Calculated properties

| formula | space group | system | method | ionization potential (semilocal DFT) [eV] | EA (semi-local DFT) [eV] | measured |
|---|---|---|---|---|---|---|
| molybdenum trioxide-II | - | (001) surface plane | r²SCAN+rVV10 | 8.89 | 6.56 | MoO3 (Pnma): ionisation energy 9.5 eV, electron affinity 6.4 eV |
| InZnIO6 | P321 | (10-10) surface plane | r²SCAN+rVV10 | 8.48 | 6.51 | - |
| TaOF2 | C2/m | (100) surface plane | r²SCAN+rVV10 | 5.83 | 5.28 | - |
| TlSe-type TlInS2 | I4/mcm | (110) surface | r²SCAN+rVV10 | 4.61 | 3.47 | - |
| Cu4TiS4 | I-42m | (001) surface | r²SCAN+rVV10 | 6.23 | 4.64 | - |
| Hg2SiO4 | Fddd | (001) surface plane | r²SCAN+rVV10 | 7.16 | 5.33 | - |
| GaLiP2S6 | P312 | (0001) surface plane | r²SCAN+rVV10 | 6.49 | 4.66 | - |
| AuBO3 | C2/c | (100) surface plane | r²SCAN+rVV10 | 7.55 | 6.16 | - |
| ScCuS2 | P2/m | (001) surface plane | r²SCAN+rVV10 | 5.08 | 4.22 | - |
| Cr2BiLiO8 | C2 | (001) surface plane | r²SCAN+rVV10 | 7.20 | 5.05 | - |
| TlGeON | Pca21 | (010) surface plane | r²SCAN+rVV10 | 5.31 | 2.34 | - |
| AlBiBa3O3 | P21/m | (001) surface plane | r²SCAN+rVV10 | 3.62 | 2.33 | - |
| Be2SiAs2I2 | P-4m2 | (001) surface plane | r²SCAN+rVV10 | 5.38 | 4.07 | - |
| CuAu-ordered copper aluminum diselenide | - | (001) surface plane | r²SCAN+rVV10 | 4.73 | 3.39 | - |
| LiK2P | P63/mmc | (11-20) surface plane, atoms: as cut | r²SCAN+rVV10 | 3.77 | 2.68 | - |
| CrUO5(SO4) | P-1 | (110) surface | r²SCAN+rVV10 | 8.88 | 6.50 | - |